First-principles data

the gas-phase oxidative addition Rh(C2H4)Cp + PH3 → RhH(C2H4)(PH2)Cp was studied in ωB97X-D3(BJ), where its Hirshfeld charge of Rh in the first reactant equals 0.31 e, its internuclear distance of the reacting P–H bond in the second reactant equals 1.42 Å, its Mayer bond order of the reacting P-H bond in the second reactant equals 0.98 and its Hirshfeld partial charge on the P atom of the second reactant equals 0.02 e.

Within ωB97X-D3(BJ), the gas-phase oxidative addition Rh(MeCp) + HBr → RhH(MeCp)Br is found to have a Hirshfeld charge of Rh in the first reactant of 0.23 e, an internuclear distance of the reacting Br–H bond in the second reactant of 1.42 Å, a Mayer bond order of the reacting Br-H bond in the second reactant of 0.99 and a Hirshfeld partial charge on the Br atom of the second reactant of -0.10 e.

Within ωB97X-D3(BJ), the gas-phase oxidative addition Rh(CH2CHCH2)(CO) + SiH2Cl2 → Rh(CH2CHCH2)(SiH2Cl)Cl(CO) is found to have a Hirshfeld charge of Rh in the first reactant of 0.19 e, an internuclear distance of the reacting Si–Cl bond in the second reactant of 2.04 Å, a Mayer bond order of the reacting Si-Cl bond in the second reactant of 1.18 and a Hirshfeld partial charge on the Si atom of the second reactant of 0.35 e.